LiAuSn (P63/mmc); r2SCAN meta-GGA; intensity reflection coefficient at 450 nm: 66 %; intensity reflection coefficient at 550 nm: 67 %; intensity reflection coefficient at 633 nm: 67 %; intensity reflection coefficient at 650 nm: 67 %
YZr2In (P4/mmm); r2SCAN meta-GGA; C_abs/V of a small sphere in water (400–700 nm): 19 μm²/μm³; C_abs/V of a small sphere in water (700–1350 nm): 4.0 μm²/μm³